DFT results

* trigonal TlHf2AsTe2 [P-3m1], face: (0 0 1): BEEF-vdW, with faces that a learned potential relaxed and DFT didn't E_f (5 nm NP, from slabs relaxed by MLIP, not DFT) -0.570 eV atom⁻¹
* Pr2Ni2I [P63/mmc]: r2SCAN, with faces that a learned potential relaxed and DFT didn't E_f (5 nm NP, from slabs relaxed by MLIP, not DFT) -0.540 eV atom⁻¹